{"formula": "AgAlY", "sg": "Imm2, orthorhombic", "xc": "PBEsol", "remark": "without LO-TO splitting", "highest zone-center phonon [cm⁻¹]": 288}